First-principles data

DFT-PBEsol predicts that the band of the Si-O stretch of O bonded to Hf and Si (mixed with the bend of OH bonded to Hf and Si; the higher in wavenumber of 2 such; one mode per cell) at the reacting site after the step O-H* + O-Hf(OH)3* → (O)2Hf(OH)2* + H2O (earlier: HfCl4 binds at O-H and loses Cl as HCl, then H2O replaces the grafted group's Cl with OH, releasing HCl (three times)) on amorphous SiO2 surface with 4.1 OH groups per nm² (computational cell 1.5 nm² in area) (remark: one small patch, and a learned potential made the glass; the product may have lower forms) has an average interatomic distance in the bonds that stretch of 1.612 Å.
r²SCAN+rVV10 predicts that the band of the antisymmetric C-H stretch of CH3 bonded to N (the 3rd highest in wavenumber of 3 such; 3 modes per cell) at the reacting site after the step N-H* + Hf(NMe2)4 → N-Hf(NMe2)3* + HNMe2 on amorphous Si3N4 surface terminated with 4.3 NH2 and 4.3 NH groups per nm² (computational cell 1.2 nm² in area) (remark: one small patch, and a learned potential made the glass; the product may have lower forms) has an average interatomic distance in the bonds that stretch of 1.103 Å and a longitudinal Cartesian force constant between the bonded atoms of 26.7 eV/Å².